Computed values

hydroxylated wurtzite ZnO(0001) surface with 5.6 OH per nm² in bridge sites, surface Zn atom (bonded to 4 O; 1.3 Å below the adsorbate-free surface's top heavy atom; Zn-O 1.95 to 2.11 Å; one of 2 alike) beside the adsorbed product of the step O-H* + O-GaMe2* → (O)2GaMe* + CH4 (earlier: GaMe3 binds at O-H and loses Me as CH4), 0.92 nm⁻² coverage | PBEsol ΔSCF on r²SCAN+rVV10 geometries (remark: its lab check passed, but had no case like this; the slab has an unscreened polarization field; the slab's own field lowers the top's lines by roughly 0.2 eV against the substrate's; its calibration, in a metal, may not carry over; the product may have lower forms) | Zn 2p3/2 core-level binding energy (CLBE, from the surface's pre-adsorption vacuum level, aligned to one measured peak): 1024.59 eV